Calculated properties

| compound | symmetry | theory | formation energy [eV per atom] |
|---|---|---|---|
| Ta<sub>7</sub>Fe<sub>3</sub>B<sub>8</sub> | P6/mmm | r2SCAN | -0.74 |
| BaPtTe | P6<sub>3</sub>/mmc | r2SCAN+rVV10 | -1.29 |
| Bi<sub>3</sub>SbSe<sub>3</sub> | P2<sub>1</sub>/m | r2SCAN+rVV10 | -0.24 |
| SrCu<sub>2</sub>Se<sub>2</sub> | I4/mmm | r2SCAN | -0.96 |
| Li<sub>4</sub>Tb<sub>3</sub>BiSe<sub>8</sub> | R-3m | r2SCAN | -1.67 |
| NaZrS2 | R-3m | r2SCAN | -1.74 |
| TaCoSi | Pnma | r2SCAN | -0.68 |
| K<sub>3</sub>LiBe<sub>2</sub>H<sub>8</sub> | P-3m1 | r2SCAN | -0.36 |